| crystal | space group | method | range-separation parameter of the model dielectric function [Å⁻¹] |
|---|---|---|---|
| tetragonal strontium hafnate | I4/mcm | a fit to the RPA's screening (on r2SCAN's bands) | 1.44 |
| ZnCdMg2S4 | Pmn21 | a fit to the RPA's screening (on r2SCAN's bands) | 1.23 |
| Pb2ZrTiO6 | P4mm | a fit to the RPA's screening (on r2SCAN's bands) | 1.38 |
| MgBe2Se3 | Cc | a fit to the RPA's screening (on r2SCAN's bands) | 1.22 |
| CFC-13 | Cmc21 | a fit to the RPA's screening (on r2SCAN's bands) | 1.40 |
| pyrite-type zinc diselenide | Pa-3 | a fit to the RPA's screening (on r2SCAN's bands) | 1.27 |
| BeAg2GeSe4 | I-4 | a fit to the RPA's screening (on r2SCAN's bands) | 1.22 |